Computed values

Q: What does DFT-LDA give for Sn₃PbS₄ [Pm3̄m, cubic] (remark: doubtful: the cell and its end members may not have kept one structure)?
A: The ΔE_mix vs. Fm3̄m PbS and Fm3̄m SnS is 3.405 meV atom⁻¹.